Ag4Hg4V3O12(AsO4) (space group Pm) by r2SCAN meta-GGA -> density 7.17 g/cm³, energy above competing phases 21 meV/atom, cohesive energy 3.99 eV/atom